an O vacancy in a stack of amorphous ZrO2 between TiN(001) electrodes with 5.2 more O per nm², 3.9 Å from the electrode's outer plane at interface 2, in the amorphous ZrO2, at a site bonded to 3 Zr, 8.6×10¹³ per cm² by LAK (remark: one site in one model; the defect moves or rebonds away from this site; includes another atom's leaving its site; includes a wider rearrangement of the stack; not checked against measurements) → E_f at the electrode's EF (O2 molecule reference) 3.45 eV, scavenging energy to move this site's O into the electrode (negative if favourable), on an inner site of the electrode's N, which is pushed towards the interface or into it 3.49 eV, energy change on transferring O from this site to a pre-existing N vacancy in the gate metal (negative if favorable) -1.17 eV, O transfer energy from this site to the nearer interface (negative = favourable) 1.70 eV
Al_Hf in the Ti3AlC(001)–m-HfO2(001)–Ti3AlC(001) capacitor stack, 5.2 Å from the electrode's outer plane at interface 1, in the monoclinic HfO2, at a site bonded to 7 O, 7.5×10¹³ per cm² by r2SCAN meta-GGA (remark: one site in one model; not checked against measurements) → E_f(EF = electrode Fermi level) vs. fcc Al and hcp Hf 1.41 eV
Al substituting for N in a stack of amorphous HfO2 sandwiched between TiN(111) electrodes, with 5.2 nm⁻² of excess O, in the electrode's outer plane at interface 1, at a site bonded to 6 Ti, 8.6×10¹³ per cm² by r2SCAN meta-GGA (remark: one site in one model; the defect moves or rebonds away from this site; includes a wider rearrangement of the stack; not checked against measurements) → formation energy at the electrode's Fermi level (against fcc Al and N2 molecules) 5.87 eV
C substituting for O in an orthorhombic Hf0.5Zr0.5O2 stack between TiN(111) electrodes with 5.6 nm⁻² excess O, 6.7 Å from the electrode's outer plane at interface 1, in the orthorhombic Hf0.5Zr0.5O2, at a site bonded to 2 Hf + 1 Zr, 6.3×10¹³ per cm² by LAK (remark: one site in one model; includes a wider rearrangement of the stack; not checked against measurements) → ΔEf at the electrode Fermi energy (reference states: graphite, O2 molecule) 6.00 eV
H_O point defect in a-Al2O3 sandwiched by Mo(110) contacts, 0.9 Å from the electrode's outer plane at interface 1, at a site bonded to 1 Al + 3 Mo, 8.9×10¹³ per cm² by HSE06 hybrid DFT (remark: one site in one model; the defect moves or rebonds away from this site; includes a wider rearrangement of the stack; not checked against measurements) → E_f(EF,electrode) relative to molecular H2 and molecular O2 3.39 eV
O_i in an amorphous-SiO2 stack bounded by Mo(110) electrodes, with 1.8 more O atoms per nm², 7.3 Å from the electrode's outer plane at interface 1, in the amorphous SiO2, 8.9×10¹³ per cm² by LAK (remark: one site in one model; includes another atom's leaving its site; only metastable here; includes a wider rearrangement of the stack; a lone defect's would differ; only one void was searched; not checked against measurements) → E_f at the electrode's EF (O2 molecule reference) -0.09 eV
N_O defect in an MIM stack of orthorhombic Hf0.5Zr0.5O2 between W(001) electrodes, 1.8 Å from the electrode's outer plane at interface 2, at a site bonded to 1 W + 2 Zr, 7.5×10¹³ per cm² by HSE06 hybrid DFT (remark: one site in one model; not checked against measurements) → E_f(EF,electrode) relative to molecular N2 and molecular O2 2.83 eV
H interstitial in a metal–insulator–metal stack of amorphous Al2O3 with Ru(0001) electrodes, 1.1 Å from the electrode's outer plane at interface 1, 10.5×10¹³ per cm² by LAK (remark: one site in one model; not checked against measurements) → E_f at the electrode's EF (H2 molecule reference) -0.55 eV
Ti on Hf's site in a stack of amorphous HfO2 and amorphous SiO2 between TiN(001) electrodes with 1.7 more O per nm², 2.1 Å from the electrode's outer plane at interface 1 (with the amorphous HfO2), at a site bonded to 1 N + 6 O, 8.6×10¹³ per cm² by DFT (PBEsol) (remark: one site in one model; includes a wider rearrangement of the stack; not checked against measurements) → formation energy at the electrode's Fermi level (against hcp Ti and hcp Hf) 0.40 eV
V_O in a stack of (001) m-HfO2 between (001) TaN electrodes, 6.2 Å from the electrode's outer plane at interface 2, in the monoclinic HfO2, at a site bonded to 3 Hf, 7.5×10¹³ per cm² by r2SCAN meta-GGA (remark: one site in one model; not checked against measurements) → E_f at the electrode's EF (O2 molecule reference) 6.94 eV, gettering energy of this site's O into interior interstitial sites of the electrode (negative = favorable) 4.64 eV, energy change on transferring O from this site to a pre-existing N vacancy in the gate metal (negative if favorable) 4.22 eV, O transfer energy from this site to the nearer interface (negative = favourable) 0.96 eV
interstitial O in a heterostructure of monoclinic HfO2(010) between W(110) electrodes, 2.5 Å inside the electrode from interface 1, 9.4×10¹³ per cm² by r2SCAN meta-GGA (remark: one site in one model; not checked against measurements) → E_f at the electrode's EF (O2 molecule reference) 0.29 eV
an O vacancy in a stack of amorphous SiO2 between Pt(111) electrodes, 1.5 Å from the electrode's outer plane at interface 1, at a site bonded to 2 Pt + 1 Si, 9.9×10¹³ per cm² by DFT (PBEsol) (remark: one site in one model; includes a wider rearrangement of the stack; not checked against measurements) → E_f at the electrode's EF (O2 molecule reference) 1.82 eV, gettering energy of this site's O into interior interstitial sites of the electrode (negative = favorable) 2.83 eV, O transfer energy from this site to the nearer interface (negative = favourable) 0.16 eV
H-for-O substitution in the TiN(001)/a-Al2O3/TiN(001) stack, 1.9 Å from the electrode's outer plane at interface 1, at a site bonded to 3 Al + 1 Ti, 8.6×10¹³ per cm² by DFT (PBEsol) (remark: one site in one model; includes another atom's leaving its site; includes a wider rearrangement of the stack; not checked against measurements) → E_f(EF,electrode) relative to molecular H2 and molecular O2 5.49 eV